Compound  Space group  System  Functional  Remark  Result  measured
orthorhombic GaAlB2N4  Amm2  -  mBJ  -  harmonic mean of the directional hole effective masses 0.722 m_0  -
orthorhombic Ti3MoN2  Imma  -  DFT (r2SCAN)  -  min. optical phonon freq. at Γ (imag. as negative) -35.21 cm-1  -
tetragonal ordered Ga0.2Al0.8P  I-4m2  -  DFT (PBEsol)  -  isotropic aggregate V_S 4.172 km/s; elastic-constant Debye temperature T_D 505.9 K  -
trigonal ordered HgS0.25Te0.75  P3m1  -  MACE-MPA-0 (machine-learned potential)  -  cell volume per atom 34.6 A^3/atom  -
orthorhombic ordered Ti0.5Zr0.5B  Amm2  on the lattice of TiTaB2  OFR2  -  electronic density of states near the Fermi level (within about 0.2 eV) 0.639 states/eV per atom; average band velocity magnitude at E_F 3.395 10⁵ m/s  -
orthorhombic SnGe2  Pnnm  -  PET-OMat-S (machine-learned potential)  doubtful: it relaxed to a cell whose proportions differ from the given one's by over 8%  cell volume per atom 24.5 A^3/atom  -
cubic Ag3VTe4  P-43m  +1% biaxial strain in the (110) plane  HISS  -  min. optical phonon freq. at Γ (imag. as negative) 34.60 cm-1  -
CaMgAsO4F  C2/c  at 12 GPa  DFT (PBEsol)  -  min. optical phonon freq. at Γ (imag. as negative) 53.97 cm-1; average ε_∞ 3.119; long-wavelength refractive index n_∞ averaged over polarisation directions 1.766  CaMgAsO4F (tilasite, C2/c) at ambient pressure: refractive index 1.66 (single crystal, at 589 nm, single listed index)
tetragonal BeAg2I4  I-42m  -  rSCAN  doubtful: it includes the strain energy of another functional's geometry  E_form -0.59 eV atom⁻¹  -
monoclinic Rb2PdSeS  C2/m  -  DFT (r2SCAN)  -  calculated density 4.601 g/cm^3; average nearest-neighbour interatomic distance 2.827 Å; length of lattice vector a 8.397 Å; b-axis length 9.995 Å; length of lattice vector c 7.459 Å; β (conventional cell) 116.4 deg  -
hexagonal TiN  P6_3/mmc  -  DFT (r2SCAN)  -  calculated density 4.594 g/cm^3; average nearest-neighbour interatomic distance 2.020 Å; length of lattice vector a 3.499 Å; length of lattice vector c 4.218 Å; d_min(Ti–any atom) 2.020 Å  TiN (cubic, Fm-3m): density 5.44 g/cm³ (theoretical (X-ray) density)
orthorhombic VHf2WC4  Pmmm  -  PBEsol+DMFT  -  calculated E_g 0.00 eV  -
trigonal BaTaNbF6  P312  -  optPBE-vdW  -  highest Γ-point phonon frequency of the simulation cell 485.4 cm-1; alloy formation enthalpy from the P-31m parent compounds BaTa2F6 and BaNb2F6 -1.956 meV per atom  -
monoclinic Na2MgZrTe4  P2/m  -  PET-OMAD-S (machine-learned potential)  -  min. optical phonon freq. at Γ (imag. as negative) 36.90 cm-1  -
cubic Mg2Sc6C  Fm-3m  -  PET-OMAD-S (machine-learned potential)  -  cell volume per atom 21.2 A^3/atom  -
tetragonal Ca2OTe  I-42d  on the lattice of Cd2OTe  hybrid DFT (HSE06)  -  calculated lowest direct band-gap energy E_dir 3.254 eV  -